In–N bond cleavage in In(OH)2(H2O)-NH2 (a cluster model of InN) by H3PO4 in aqueous solution (3 additional explicit H₂O, etchant at 1 mol L⁻¹, path starting with binding of the new group at the metal center) was studied in ωB97M-V/SMD//B3LYP-D4 (remark: this method missed its lab check; the metal has fewer neighbors than in many solids, so may react far more easily than its film; the metal may hold too few waters; ωB97M-V's barriers on metals are below measured ones), where its Gibbs energy barrier at 25 °C (largest rise from the reactants or any minimum reached first) equals 54.9 kJ/mol and its log10 of the Eyring rate per bond in s⁻¹ (25 °C, 1 mol/L of etchant) equals 3.2.
Within ωB97M-V/SMD//B3LYP-D4, Si-O bond breaking by OH⁻(aq) in SiO2 modeled as a Si(OSiH3)F2-OSiH3 cluster (1 explicit waters beyond the reactants, c(etchant) = 1 mol/L, associative) (remark: this method missed its lab check; with so few waters the barrier may be far off) is found to have a Gibbs energy barrier at 25 °C (largest rise from the reactants or any minimum reached first) of 65.0 kJ/mol and a log10 of the Eyring rate per bond in s⁻¹ (25 °C, 1 mol/L of etchant) of 1.4.
H3PO4-assisted hydrolysis of the Si-Br bond of Si(SiH3)3-Br (cluster model of halogen-etched Si) in water (associative attack at 1 molar etchant, with 3 more water molecules included explicitly) was studied in LC-ωPBE-D3(BJ)/SMD//B3LYP-D4 (remark: this method missed its lab check; another of the molecules may react from a side branch more easily; rough, as its top isn't a saddle), where its Gibbs energy barrier at 25 °C (largest rise from the reactants or any minimum reached first) equals 34.5 kJ/mol and its log10 of the Eyring rate per bond in s⁻¹ (25 °C, 1 mol/L of etchant) equals 6.8.
Within ωB97M-V/SMD//B3LYP-D4, the H2SO4-assisted Si(NHSiH3)2F-NHSiH3 + H2O reaction (aqueous Si–N cleavage, silicon nitride cluster model) (1 M pre-complexed etchant, +3 explicit H2O, associative route) (remark: this method missed its lab check; another of the molecules may react from a side branch more easily; ωB97M-V's Si-N barriers are far below those from measured etch rates) is found to have a Gibbs energy barrier at 25 °C (largest rise from the reactants or any minimum reached first, even off the path) of 34.8 kJ/mol and a log10 of the Eyring rate per bond in s⁻¹ (25 °C, 1 mol/L of preassociated etchant) of 6.7.